Q: What does GGA-PBE give for ZnSnO2 (space group Cm)?
A: The harmonic mean of the directional hole effective masses is 0.343 m_e.

Task: estimate the GGA-PBE result for Cs4IBr3 (space group Im-3m).
Answer: harmonic mean of the directional hole effective masses 1.074 m_e, Hill shear modulus 6.24 GPa, Hill-averaged Young's modulus 15.85 GPa, maximum phonon frequency at Γ (simulation cell) 73.44 1/cm, mixing enthalpy with respect to Pm-3m CsBr and Pm-3m CsI 10.41 meV per atom and Poisson's ratio (Voigt–Reuss–Hill average) 0.270

Q: What does GGA-PBE give for K2Sn2AsSb (space group P3m1) (remark: doubtful: the gap is so narrow that the bands may be inverted)?
A: The harmonic mean of the directional hole effective masses is 0.355 m_e.

Task: estimate the PBE+D3(BJ) result for a sheet of BiSbTe3 (space group C2/m) (2 layers).
Answer: harmonic mean of the directional hole effective masses 0.200 m_e